Calculations on AlB4N4P (space group R3m) with PBE yield a lattice parameter a of 2.823 angstrom and a unit-cell parameter c of 34.86 angstrom.